DFT results

According to M06-HF, I<sub>4</sub>InO<sub>12</sub>Rb (C2) ((001) biaxial strain, ε = +0.5%) has a calculated bandgap of 11.09 eV.
According to PBEsol, MnNiZn4Cd2 (P4/mmm) has a calculated bandgap of 0.00 eV.